Calculated properties

When Cu3O4 (space group Ibam) is calculated with DFT-r2SCAN, the mean Bader charge (Cu) is 1.29 e and the mean Bader charge (O) is -0.97 e.

We ran r2SCAN+U on HgIn$_{2}$NpBr$_{6}$ (space group R3, No. 146) and found that its energy above hull is 144 meV/atom and its density is 4.58 g/cm³.

When BaLuAgSe$_{3}$ (space group Cmcm, No. 63) is calculated with r2SCAN+rVV10, the electron effective mass is 0.61 electron masses.

When Y$_{2}$Au$_{4}$AlSi$_{3}$ (space group P-4m2, No. 115) is calculated with DFT-r2SCAN, the field gradient Vzz (Y) is 3.39 ×10²¹ V/m², the field gradient's asymmetry (Y) is 0.59, the field gradient Vzz (Al) is -2.10 ×10²¹ V/m², the field gradient's asymmetry (Al) is 0.00, the quadrupole coupling size (Al) is 7.46 MHz and the highest NQR line (Al) is 2.24 MHz.

When Ag$_{5}$Fe$_{2}$F$_{12}$ (space group C2/m, No. 12) is calculated with r2SCAN+U shifted to the HSE06 gap, the refractive index at 589 nm (along b) is 0.79, the refractive index at 589 nm (nearly perpendicular to the ab plane) is 1.99 and the refractive index at 589 nm (at 3° from a) is 2.62.

When K2TmPuO6 (space group Fm-3m) is calculated with r2SCAN shifted to the HSE06 gap, the onset of direct absorption at 10 per μm is 3.16 eV, the direct absorption at 589 nm is 0.00 per μm and the efficiency of an ideal solar cell 0.5 μm thick by direct absorption is 3.1 %.

We ran DFT-r2SCAN on IrZn$_{15}$ (space group P-6m2, No. 187) and found that its states at Fermi level with spin-orbit coupling is 0.21 per eV per atom and its cohesive energy with spin-orbit coupling is 1.86 eV/atom.

When CsRbGeOSe$_{2}$ (space group P-1, No. 2) is calculated with r2SCAN+rVV10, the volume is 31.7 Å³ per atom.

When MnPa$_{2}$MoO$_{8}$ (space group I-4m2, No. 119) is calculated with r2SCAN+U, the electrons per atom (filled shells, Mo 4d) is 3.7, the band centre from the valence band top (filled shells, Mo 4d) is -3.68 eV, the electrons per atom (filled shells, O 2p) is 4.7 and the band centre from the valence band top (filled shells, O 2p) is -3.49 eV.

We ran r2SCAN+rVV10 on Cs3LiCe2Te6 (space group C2/m) and found that its computed band gap is 0.85 eV.

When Hf2Fe3Ir (space group R-3m) is calculated with DFT-r2SCAN, the interband ε2 (3 eV) is 17 and the interband ε2 (5 eV) is 8.7.

When ScMg$_{4}$Zn$_{5}$ (space group P4/mmm, No. 123) is calculated with DFT-r2SCAN, the computed band gap is 0.00 eV.